LN (space group R3c, No. 161), LiNbO3-type, uniaxial tension along [0001], other stress components relaxed by DFT-r2SCAN (remark: past the first instability in r2SCAN) -> d_min(Li–O) at peak stress (neighbor pairs of the unstrained lattice) 1.98 angstrom, d_max(Li–O) at peak stress over pairs that are neighbors at zero strain 2.57 angstrom, d_min(Nb–O) at peak stress (neighbor pairs of the unstrained lattice) 1.84 angstrom, d_max(Nb–O) at peak stress over pairs that are neighbors at zero strain 2.44 angstrom